Calculated properties

An In atom (bonded to 5 O at 2.09 to 2.20 Å) in amorphous InGaZnO4 of low density (5.24 g/cm³) (defect-free, quenched sample 5) was studied in HSE06 on r²SCAN geometries (remark: such values missed their lab check, which had only other elements; a learned potential made the glass), where its ¹¹⁵In quadrupolar coupling constant C_Q equals -237 MHz.